Formula  Symmetry  Case  Theory  Result
ordered Cu2GeSe1.5S1.5  Pmm2  2:2 superlattice  r2SCAN  density of states within about 0.4 eV of the Fermi level 0.145 states/eV per atom
Hf3N  R-3c  -  rSCAN  density of states within about 0.4 eV of the Fermi level 0.602 states/eV per atom
Pt2Ir2PdV  C2/m  1:1 superlattice  HISS+SOC  density of states within about 0.4 eV of the Fermi level 0.758 states/eV per atom
MoNbSe4  R3m  1:1 superlattice  HSE06+D3(BJ)  density of states within about 0.4 eV of the Fermi level 0.315 states/eV per atom
ordered TiIrSi0.5Ge0.5  Pmn21  -  PBEsol  density of states within about 0.4 eV of the Fermi level 0.659 states/eV per atom
Ga2Ni4FeMn  P4/mmm  -  vdW-DF-cx  density of states within about 0.4 eV of the Fermi level 0.731 states/eV per atom; spin polarisation near the Fermi level -41.23 %; largest spin moment on one atom 3.141 μB
YSiGe  P6/mmm  2:2 superlattice  r²SCAN+D3(BJ)+SOC  density of states within about 0.4 eV of the Fermi level 0.487 states/eV per atom
ZrScP2  R-3m  -  rSCAN  density of states within about 0.4 eV of the Fermi level 0.348 states/eV per atom
YSc2Pd3  P4/mmm  -  r2SCAN  density of states within about 0.4 eV of the Fermi level 0.624 states/eV per atom
NbPd  P4/nmm  -  r2SCAN  density of states within about 0.4 eV of the Fermi level 0.764 states/eV per atom
Sn4Ni2Au2PdCu  P3m1  2:2 superlattice  r2SCAN  density of states within about 0.4 eV of the Fermi level 0.339 states/eV per atom
Al2PtIr  R-3m  2:2 superlattice  v2-sregTM  density of states within about 0.4 eV of the Fermi level 0.451 states/eV per atom